{"formula": "antipolar o-Hf₀.₅Zr₀.₅O₂ (Pbca) doped with 3.12 cat.% Gd and with F on 1.56% of the anion sites", "case": "zero pressure, one Zr₁₆Hf₁₅GdO₆₃F SQS", "xc": "r2SCAN+rVV10", "remark": "not checked against measurements", "smallest pseudocubic lattice constant [Å]": 5.025, "intermediate edge length of the pseudocubic cell [Å]": 5.082, "largest pseudocubic lattice parameter [Å]": 5.250}
{"formula": "Ca:Hf₀.₅Zr₀.₅O₂ in the antipolar Pbca phase, 3.12 cation% Ca, with compensating V_O on 1.56% of O sites", "case": "epitaxial constraint: polar phase (001), biaxial strain +1%, orientation of lowest energy for this phase, 1 SQS, Zr₁₆Hf₁₅CaO₆₃", "xc": "LDA", "remark": "not checked against measurements", "smallest pseudocubic lattice constant [Å]": 4.942, "intermediate edge length of the pseudocubic cell [Å]": 5.051, "largest pseudocubic lattice parameter [Å]": 5.251}
{"formula": "HfO₂ in the centrosymmetric, antipolar orthorhombic Pbca structure", "case": "εxx = εyy = +3% referred to the polar phase's (011) plane, this phase's own lowest-energy orientation", "xc": "LDA", "remark": "not checked against measurements", "smallest pseudocubic lattice constant [Å]": 4.958, "intermediate edge length of the pseudocubic cell [Å]": 5.029, "largest pseudocubic lattice parameter [Å]": 5.338}
{"formula": "HfO₂ in the antipolar Pbca structure with a cation-site Si doping level of 6.25%", "case": "epitaxial constraint: polar phase (001), biaxial strain +1%, orientation of lowest energy for this phase, 1 SQS, Hf₃₀Si₂O₆₄", "xc": "r2SCAN", "remark": "not checked against measurements", "smallest pseudocubic lattice constant [Å]": 4.942, "intermediate edge length of the pseudocubic cell [Å]": 5.047, "largest pseudocubic lattice parameter [Å]": 5.351}